First-principles data

At the TASK level, KSrSb in P4/nmm shows a mean electron mass of 0.83 m_e.